First-principles data

Nb₅Mo₄Fe(110) slab (P4/mmm, no. 123), film 9.0 angstroms in thickness; HSE (remark: doubtful); average DOS within approximately ±0.2 eV of the Fermi level 0.523 states/eV per atom
RuPdGa₂(110) slab (P4/mmm, no. 123), film 4.3 angstroms in thickness; r²SCAN; mean NN distance 2.596 Å; height difference between the highest and lowest nuclei in the film 2.249 Å; minimum atomic pair distance r_min 2.577 Å
bcc vanadium(111) slab, film 7.7 angstroms in thickness; r²SCAN; electron work function 3.75 eV [experiment: V (Im-3m): work function = 4.3 eV (bulk)]
YAg₂Si₂ (I4/mmm, no. 139), titanium substitutional on yttrium, substituted fraction x = 1/5; PET-OMat-S (machine-learned potential); substitution energy E_sub 2.38 eV
Sc₆PtSe₅ (C2/m, no. 12); GGA-PBEsol; calculated bandgap 0.00 eV
AuCu₃ (P6₃/mmc, no. 194), neutral vacant gold site, cell size N_atoms = 24; r²SCAN; average DOS within approximately ±0.4 eV of the Fermi level 0.316 states/eV per atom
La₂Ni₂Ga(100) slab (Cmmm, no. 65), film 5.9 angstroms in thickness; r²SCAN; electron work function 3.28 eV
La₂PAs (P4/mmm, no. 123), neutral phosphorus interstitial, cell size N_atoms = 32; GGA-PBEsol; max. displacement of host atoms 0.383 Å
Sc₅AgS₈ (I4̄m2, no. 119), phosphorus substitutional on sulfur (next to 4 Sc), substituted fraction x = 1/16; r²SCAN; lattice parameter a 7.564 Å; cell length c 10.82 Å; average distance from the impurity site to the 4 nearest atoms 2.629 Å; ΔV_atom/V_atom 0.259 %
CoPt₃Cu₄ (P1̄, no. 2); WC; calculated bandgap 0.00 eV
Zr₃S₂Se₃Te, neutral selenium on the zirconium site (next to 1 S, 4 Se and 1 Te) in a sheet, cell size N_atoms = 27; HSE12; calculated largest eigenvalue gap in the neighborhood of the Fermi level 1.136 eV; calculated gap between the highest occupied and lowest unoccupied levels 1.136 eV
ZrTi₄Se₁₀ (P3̄m1, no. 164), neutral vacant titanium site (site 2 of 2), cell size N_atoms = 45; HSE06+D3(BJ); average DOS within approximately ±0.4 eV of the Fermi level 0.203 states/eV per atom
HoTlS₂(112̄0) slab (R3̄m, no. 166), film 4.0 angstroms in thickness; GGA-PBEsol (remark: not the ground state); EA 4.82 eV
Ti6Rh7Al16 (Fm-3m), neutral Rh-on-Ti antisite, 29-atom cell; r²SCAN; average DOS within approximately ±0.4 eV of the Fermi level 0.440 states/eV per atom
stannite Cu₂MnGeSe₄, silver substitutional on copper, substituted fraction x = 1/8; HSE; total spin magnetic moment of the cell 20 μB; max. atomic spin moment ms 4.423 μB
La₂Hf₃O₉ (I23, no. 197), neutral vacant hafnium site, cell size N_atoms = 28; TASK; total spin magnetic moment of the cell 4.001 μB; max. atomic spin moment ms 0.779 μB
Ca2MnN3 (P-1), (001) surface, 11.5 Å film; HSE; E_vac − E_VBM 4.04 eV
HfTiSnS6 (P3m1); HSE06+D3(BJ); calculated largest eigenvalue gap in the neighborhood of the Fermi level 1.086 eV; calculated gap between the highest occupied and lowest unoccupied levels 1.086 eV
YV₆Sn₆ (P6/mmm, no. 191), bismuth substitutional on tin (6-fold site), substituted fraction x = 1/18; r²SCAN; lattice parameter a 5.489 Å; cell length c 9.216 Å; average distance from the impurity site to the 6 nearest atoms 2.812 Å; ΔV_atom/V_atom 0.409 %
ScTlGeCl6, (11-20) film, about 10 Å thick (on the ordered crystal's own axes), with F for the outermost Cl; HSE; EA 2.76 eV
BaSrAg₈Zn₂ (P6̄m2, no. 187); r²SCAN; average DOS within approximately ±0.4 eV of the Fermi level 0.368 states/eV per atom; Voigt–Reuss–Hill shear modulus 23.40 GPa; E_VRH 62.76 GPa; elastic stiffness constant C11 94.04 GPa; elastic stiffness constant C12 43.55 GPa; elastic stiffness constant C13 52.38 GPa
stannite Cu₂ZnGeTe₄, lead substitutional on germanium, substituted fraction x = 1/4; BEEF-vdW; calculated largest eigenvalue gap in the neighborhood of the Fermi level 0.360 eV; calculated gap between the highest occupied and lowest unoccupied levels 0.000 eV
TaPd₃(100) slab (Pmmn, no. 59), film 6.8 angstroms in thickness; HSE; electron work function 4.74 eV
MgLaAu₂Zn₂(101̄0) slab (P3̄m1, no. 164), film 11.6 angstroms in thickness; AM05; average DOS within approximately ±0.2 eV of the Fermi level 0.644 states/eV per atom